Calculated properties

- the gas-phase dissociative electron attachment e⁻ + GeMe2(NH2) → GeMe2 + NH2⁻: r²SCAN-D4//ωB97X-D3(BJ) (remark: not checked against measurements; a structure keeps a stray imaginary mode) thermochemical threshold energy at 0 K 2.05 eV
- electron ionization of gaseous Nb(OH)2 with neutral loss of Nb(OH) to leave OH⁺ and 2 free electrons: B2GP-PLYP-D3(BJ)//ωB97X-D3(BJ) (remark: not checked against measurements) thermochemical threshold energy at 0 K 18.60 eV
- gas-phase dissociative ionization e⁻ + n-C3F7OCF=CF2 → CF2OCFCF2⁺ + C2F5 + 2 e⁻, parent molecule: perfluoro(propyl vinyl ether): ωB97M-V//ωB97X-D3(BJ) thermochemical threshold energy at 0 K 11.86 eV
- I⁻ production by DEA to gas-phase CH2ClI with CH2Cl as the neutral fragment: ωB97M-V//ωB97X-D3(BJ) (remark: not checked against measurements) thermochemical threshold energy at 0 K -0.90 eV
- gas-phase dissociative electron attachment e⁻ + Cu(CNMe) → Cu⁻ + CNMe, CNMe: methyl isocyanide: B2GP-PLYP-D3(BJ)//ωB97X-D3(BJ) (remark: not checked against measurements) thermochemical threshold energy at 0 K -0.28 eV
- dipolar dissociation (DD) channel e⁻ + WO2(NH2) → [NH2]⁻ + [WO2]⁺ + e⁻ (gas phase): PBE0-D3(BJ)//ωB97X-D3(BJ) (remark: not checked against measurements) thermochemical threshold energy at 0 K 12.83 eV
- gas-phase dissociative ionization e⁻ + ReO3(OMe) → ReO2(OMe) + O⁺ + 2 e⁻: PBE0-D3(BJ)//ωB97X-D3(BJ) (remark: not checked against measurements) thermochemical threshold energy at 0 K 19.70 eV
- the gas-phase ion-pair formation e⁻ + C2HF → C2F⁺ + H⁻ + e⁻, parent molecule: fluoroacetylene: B2GP-PLYP-D3(BJ)//ωB97X-D3(BJ) (remark: not checked against measurements) thermochemical threshold energy at 0 K 16.43 eV
- gas-phase dissociative electron attachment e⁻ + SeH(OtBu) → SeH + OtBu⁻: PBE0-D3(BJ)//ωB97X-D3(BJ) (remark: not checked against measurements) thermochemical threshold energy at 0 K 0.45 eV
- the gas-phase dissociative ionization e⁻ + BH2(OH2) → BH2⁺ + H2O + 2 e⁻: B2GP-PLYP-D3(BJ)//ωB97X-D3(BJ) (remark: not checked against measurements; the neutral has a lower form) thermochemical threshold energy at 0 K 8.71 eV
- H⁺ fragment ion production via e⁻ + BH2(NH2) → BH(NH2) + H⁺ + 2e⁻ in the gas phase: PBE0-D3(BJ)//ωB97X-D3(BJ) (remark: not checked against measurements) thermochemical threshold energy at 0 K 17.97 eV
- gas-phase dissociative ionization e⁻ + ZnEt2(PMe3) → ZnEt(PMe3)⁺ + C2H5 + 2 e⁻: B2GP-PLYP-D3(BJ)//ωB97X-D3(BJ) (remark: not checked against measurements) thermochemical threshold energy at 0 K 7.14 eV
- the gas-phase dissociative ionization e⁻ + WMe → W⁺ + CH3 + 2 e⁻: r²SCAN-D4//ωB97X-D3(BJ) (remark: not checked against measurements) thermochemical threshold energy at 0 K 10.46 eV
- the gas-phase dissociative electron attachment e⁻ + CFClBrI → CClBrI + F⁻: B2GP-PLYP-D3(BJ)//ωB97X-D3(BJ) (remark: not checked against measurements) thermochemical threshold energy at 0 K 0.92 eV
- gas-phase ion-pair formation e⁻ + CoCp(N2) → Co(N2)⁺ + Cp⁻ + e⁻: r²SCAN-D4//ωB97X-D3(BJ) (remark: not checked against measurements) thermochemical threshold energy at 0 K 9.30 eV
- gas-phase dissociative electron attachment e⁻ + GeH2Me2 → GeHMe2⁻ + H: CCSD(T)//ωB97X-D3(BJ) (remark: not checked against measurements) thermochemical threshold energy at 0 K 2.36 eV
- the gas-phase dissociative ionization e⁻ + HfF4(C2H4) → HfF3(C2H4)⁺ + F + 2 e⁻: r²SCAN-D4//ωB97X-D3(BJ) (remark: not checked against measurements) thermochemical threshold energy at 0 K 13.22 eV
- gas-phase dissociative electron attachment e⁻ + SiMe(NMe2)2 → Si(NMe2)2 + CH3⁻: ωB97M-V//ωB97X-D3(BJ) (remark: not checked against measurements) thermochemical threshold energy at 0 K 1.59 eV
- gas-phase dissociative ionization e⁻ + TaMeCl4 → TaMeCl3 + Cl⁺ + 2 e⁻: B2GP-PLYP-D3(BJ)//ωB97X-D3(BJ) (remark: not checked against measurements) thermochemical threshold energy at 0 K 16.83 eV
- F⁻ production by DEA to gas-phase BF2Cl with BFCl as the neutral fragment: B2GP-PLYP-D3(BJ)//ωB97X-D3(BJ) (remark: not checked against measurements) thermochemical threshold energy at 0 K 3.81 eV
- dipolar dissociation (DD) channel e⁻ + Ni(OAc)2 → [OAc]⁻ + [Ni(OAc)]⁺ + e⁻ (gas phase): ωB97M-V//ωB97X-D3(BJ) (remark: not checked against measurements; a ground state's spin is unsure) thermochemical threshold energy at 0 K 8.93 eV
- gas-phase dissociative electron attachment e⁻ + Hf(MeCp)2Me → Hf(MeCp)2 + CH3⁻: B2GP-PLYP-D3(BJ)//ωB97X-D3(BJ) (remark: not checked against measurements; a ground state's spin is unsure) thermochemical threshold energy at 0 K 3.32 eV
- the gas-phase dissociative ionization e⁻ + Al(vinyl)Cl → Al(vinyl)⁺ + Cl + 2 e⁻: ωB97M-V//ωB97X-D3(BJ) (remark: not checked against measurements) thermochemical threshold energy at 0 K 11.26 eV
- gas-phase dissociative ionization e⁻ + Ru(CO)(PMe3) → Ru(CO) + PMe3⁺ + 2 e⁻: ωB97M-V//ωB97X-D3(BJ) (remark: not checked against measurements; a ground state's spin is unsure) thermochemical threshold energy at 0 K 9.36 eV
- the gas-phase dissociative ionization e⁻ + MoFCl4 → MoCl4⁺ + F + 2 e⁻: ωB97M-V//ωB97X-D3(BJ) (remark: not checked against measurements) thermochemical threshold energy at 0 K 12.18 eV
- the gas-phase dissociative electron attachment e⁻ + SiF2(OH) → SiF(OH)⁻ + F: r²SCAN-D4//ωB97X-D3(BJ) (remark: not checked against measurements) thermochemical threshold energy at 0 K 4.66 eV
- Cl⁻ production by DEA to gas-phase TaF2Cl2 with TaF2Cl as the neutral fragment: CCSD(T)//ωB97X-D3(BJ) (remark: not checked against measurements) thermochemical threshold energy at 0 K 0.57 eV
- gas-phase dissociative ionization e⁻ + AlH(OiPr) → AlH + OiPr⁺ (rearranged) + 2 e⁻: ωB97M-V//ωB97X-D3(BJ) (remark: not checked against measurements) thermochemical threshold energy at 0 K 8.87 eV
- the gas-phase dissociative electron attachment e⁻ + TiCpH2 → TiCpH + H⁻: ωB97M-V//ωB97X-D3(BJ) (remark: not checked against measurements) thermochemical threshold energy at 0 K 1.66 eV
- gas-phase ion-pair formation e⁻ + MeCpH → C5H5⁺ (SMILES [C]1=CC=CC1) + CH3⁻ + e⁻, parent molecule: 1-methylcyclopentadiene: r²SCAN-D4//ωB97X-D3(BJ) (remark: not checked against measurements; a ground state's spin is unsure) thermochemical threshold energy at 0 K 12.79 eV
- gas-phase dissociative electron attachment e⁻ + AsCl2(NHtBu) → AsCl2⁻ + NHtBu: r²SCAN-D4//ωB97X-D3(BJ) (remark: not checked against measurements; a ground state's spin is unsure) thermochemical threshold energy at 0 K 1.01 eV
- dissociative electron capture by gaseous SOBr2 to give SBr2⁻ and atomic oxygen: PBE0-D3(BJ)//ωB97X-D3(BJ) (remark: not checked against measurements) thermochemical threshold energy at 0 K 1.94 eV